{"formula": "rhombohedral Ta3C2", "sg": "#166", "xc": "r2SCAN", "strain ε of the best symmetry-retaining coincidence lattice with AlN(0001) [%]": 0.7, "smallest commensurate supercell area on AlN(0001) with strain ≤ 2% [Å²]": 8, "misfit strain for the best simple symmetry-preserving match to AlN(0001) [%]": 0.7, "misfit strain for the best simple lattice match to AlN(0001) [%]": 0.7}